[LAK on r2SCAN geometries] 4H-SiC (P63mc) with S on 2.78% of the C sites (1.3×10²¹ cm⁻³), periodic array of neutral dopants, site beside 4 Si (hexagonal), at the undoped r2SCAN lattice, site symmetry m, no spin-orbit coupling (remark: not checked against measurements; another form is close in energy, and other methods may prefer it): calculated average in-gap impurity band energy relative to the VBM = 2.20 eV, calculated low-energy edge of the impurity band in the forbidden gap, measured from the VB top = 1.93 eV, calculated high-energy edge of the impurity band in the forbidden gap, measured from the top of the valence band = 2.42 eV, fractional occupation of the impurity band in the band gap = 100 %, S contribution to the impurity band in the band gap = 3 %, combined contribution of the sites adjacent to the S dopant to the in-gap defect band = 24 %
[HSE06 on r2SCAN geometries] sulfur-doped SiGe (F-43m) with a dopant concentration of 7.3×10²⁰ atoms/cm³ (3.12% of the silicon replaced), non-SOC calculation, atomically ordered alloy, regular array of charge-neutral dopants, local symmetry -43m, undoped lattice constants from r2SCAN (remark: not checked against measurements; another form is close in energy, and other methods may prefer it; its carriers are neither clearly free nor bound): calculated average in-gap impurity band energy relative to the VBM = 0.86 eV, calculated low-energy edge of the impurity band in the forbidden gap, measured from the VB top = 0.39 eV, calculated high-energy edge of the impurity band in the forbidden gap, measured from the top of the valence band = 0.96 eV, fractional occupation of the impurity band in the band gap = 100 %, S contribution to the impurity band in the band gap = 13 %, combined contribution of the sites adjacent to the S dopant to the in-gap defect band = 42 %
[HSE06 on r2SCAN geometries] GaN (hexagonal, P63mc) with 2.78% F occupancy on the N site (1.2×10²¹ cm⁻³), neutral dopant superlattice, lattice fixed at the undoped r2SCAN value, Cs site, without SOC (remark: not checked against measurements; another form is close in energy, and other methods may prefer it): calculated average in-gap impurity band energy relative to the VBM = 1.55 eV, calculated low-energy edge of the impurity band in the forbidden gap, measured from the VB top = 1.18 eV, calculated high-energy edge of the impurity band in the forbidden gap, measured from the top of the valence band = 1.64 eV, fractional occupation of the impurity band in the band gap = 100 %, F contribution to the impurity band in the band gap = 9 %, combined contribution of the sites adjacent to the F dopant to the in-gap defect band = 41 %
[TASK on r2SCAN geometries] InP (F-43m) at 6.25% Sn occupancy of the P site (1.2×10²¹ Sn atoms per cm³), ordered neutral dopants, r2SCAN+rVV10 lattice parameters of the pristine host, spin-orbit coupling neglected (remark: not checked against measurements; its carriers are neither clearly free nor bound; the valence band edge is ill-defined): calculated average in-gap impurity band energy relative to the VBM = 0.13 eV, calculated low-energy edge of the impurity band in the forbidden gap, measured from the VB top = -0.18 eV, calculated high-energy edge of the impurity band in the forbidden gap, measured from the top of the valence band = 0.48 eV, fractional occupation of the impurity band in the band gap = 76 %, Sn contribution to the impurity band in the band gap = 26 %, combined contribution of the sites adjacent to the Sn dopant to the in-gap defect band = 21 %